Computed values

the Zr$_{8}$N$_{2}$O (010) surface (C2/m) (11.5 Å thick film) was studied in HSE12s, where its DOS within ~0.2 eV of E$_{F}$ equals 0.562 states/eV per atom. Within HSEsol, the HgBa$_{2}$Sb$_{2}$ (100) surface (Cmc2$_{1}$) (4.9 Å thick film) is found to have a computed direct band gap of 1.600 eV. Within DFT (PBEsol), BaIrRhSi2 (I-4m2) is found to have a computed band gap E$_{g}$ of 0.0 eV. A Si dopant on an O site (site 1 of 2) in Rh2O3(II)-type ferric oxide (Pbcn) (1-in-24 replacement) was studied in r2SCAN+rVV10, where its net spin magnetisation per cell equals 70 μB and its largest on-site spin moment equals 3.935 μB. Within DFT (PBEsol), the Zr$_{3}$GeO (100) surface (Cmcm) (3.5 Å thick film) is found to have a surface formation energy of 1.9 J/m². Bi$_{2}$Ge$_{3}$O$_{9}$ (P6$_{3}$/m) was studied in r2SCAN-L, where its computed largest gap near E$_{F}$ equals 3.401 eV and its computed energy gap between occupied and unoccupied states equals 3.401 eV. the CuNi$_{2}$Zr (100) surface (I4/mmm) (5.7 Å thick film) was studied in BEEF-vdW, where its workfunction equals 4.1 eV. Ga$_{4}$Ni$_{3}$PdLa$_{2}$ (P$\bar{4}$m2) was studied in r2SCAN meta-GGA, where its DOS within ~0.4 eV of E$_{F}$ equals 0.717 states/eV per atom. Within MGGAC, PdBaSb$_{2}$ (P2$_{1}$/m) is found to have a DOS within ~0.4 eV of E$_{F}$ of 0.355 states/eV per atom. Within TASK, the Cu$_{4}$Ru$_{2}$La$_{3}$ (001) surface (C2/m) (8.0 Å thick film) is found to have a workfunction of 2.9 eV. Within r2SCAN meta-GGA, Al$_{4}$SrBaS$_{8}$ (C222) is found to have a S-wave velocity of the polycrystalline material of 2.836 km s⁻¹ and a θ$_{D}$^el of 321.9 K. A Fe dopant on a Mn site in MnYbSb$_{2}$ (P4/nmm) (1-in-8 replacement) was studied in r2SCAN meta-GGA (remark: doubtful), where its substitutional energy equals 1.0 eV.